Rh₇W (Fm3̄m, No. 225) was studied in mBEEF, where its near-Fermi-level density of states (DOS, window half-width ≈ 0.4 eV) equals 0.968 states/eV per atom.
A neutral C interstitial (Cᵢ) in Ti₅NbSi₆ (Immm, No. 71) (24-atom supercell) was studied in r2SCAN+SOC (remark: doubtful: the average over energy may be far from the value at the Fermi level itself, and can even change the other way), where its near-Fermi-level density of states (DOS, window half-width ≈ 0.4 eV) equals 0.548 states/eV per atom.
Within PBEsol, Hf10ZrTiSn4Ge2 (Imm2) is found to have a near-Fermi-level density of states (DOS, window half-width ≈ 0.4 eV) of 0.507 states/eV per atom and a ΔH_mix relative to Hf₅ZrSn₂Ge (Amm2) and Hf₅TiSn₂Ge (Amm2) of 2.656 meV per atom.
Ti2TaB6 (P-31m) was studied in rMS-RPBEl, where its near-Fermi-level density of states (DOS, window half-width ≈ 0.4 eV) equals 0.216 states/eV per atom.